First-principles data

compound	space group	case	method	remark	result
Y2MgGeO6	R-3	V_{Ge}^0 defect, simulation box of 40 atoms	DSH	doubtful: the run may have ended in a false, metastable or unconverged electronic or spin state	calculated largest gap near E_F 3.973 eV; calculated highest occupied to lowest unoccupied eigenvalue gap 0.000 eV; max. atomic spin moment m_s 0.629 μB
TaLaBa2O6	R-3	-	HISS	-	calculated largest gap near E_F 5.799 eV; calculated highest occupied to lowest unoccupied eigenvalue gap 5.799 eV